ordered Sr0.5Ca0.5SnO3 in I-42m, no. 121 by HSE06@PBE => calculated bandgap 3.7 eV
ZrSnS4 in P2/m, no. 10, two-dimensional structure, 1L by r2SCAN+rVV10 => VBM depth below vacuum 6.9 eV
Hf2P3I3 in Pm, sheet, 3 layers by PBE+D3(BJ) => calculated bandgap 0.0 eV
CoNiF4 in Cmmm, (010) surface, 13.3 Å film by r2SCAN+rVV10 => maximum local spin moment 2.791 μB